Computed values

diaspore (HAlO2) [Pnma], (010) face, 4.3 Å film
functional: DFT (PBE)
remark: doubtful: it includes the strain energy of another functional's geometry
surface energy per unit area: 1.53 J/m²
measured: HAlO2 (boehmite, Cmcm): mean surface energy = 0.5 J/m²

TaNbN2 [Pmm2], C substituting for N (next to 2 Nb and 4 Ta), 12.5% C
functional: DFT (PBEsol)
remark: doubtful
DOS within ~0.4 eV of EF: 0.238 states/eV per atom

Be2CdZnTe3Se [Cm], (010) face, 10.3 Å film
functional: HSE06@PBE
computed Eg^dir: 2.883 eV

Ti3Nb3Al2C4 [P3m1]
functional: DFT (r2SCAN)
DOS within ~0.4 eV of EF: 0.341 states/eV per atom